First-principles data

Q: What does DFT (PBEsol) give for ordered AlP₀.₅Sb₀.₅ (R3m, rhombohedral) ([11̄00], [112̄0] shear strain component = +3.6%)?
A: The strain energy is 3.826 meV per atom and the τ is 1.388 GPa.

Q: What does r2SCAN+rVV10 give for Hf1 S2 Se2 Sn1 (P3m1, trigonal) (+3% (0001) biaxial strain)?
A: The strain energy is 19.72 meV per atom and the mean in-plane stress σ_∥ (positive = tensile) is 4.210 GPa.

Task: estimate the PBE+D3(BJ) result for ZrPtSe4 (P2/c) (-0.5% biaxial strain in the (100) plane).
Answer: strain energy 0.380 meV per atom and mean in-plane stress σ_∥ (positive = tensile) -0.541 GPa

Task: estimate the PET-MAD-S 1.6 (machine-learned potential) result for Cd1 Hg2 Mg2 Te5 (I4̄m2, tetragonal) (-3% (110) biaxial strain).
Answer: strain energy 6.684 meV per atom and mean in-plane stress σ_∥ (positive = tensile) -1.125 GPa